When Li<sub>2</sub>TiAs<sub>2</sub> [No. 164] is calculated with r2SCAN+rVV10, the calculated density is 4.16 g/cc, the E<sub>hull</sub> (compound itself excluded from the hull) is 37 meV per atom, the cohesive energy (E<sub>coh</sub>) is 3.69 eV atom⁻¹ and the DOS at E<sub>F</sub> is 0.18 per eV per atom.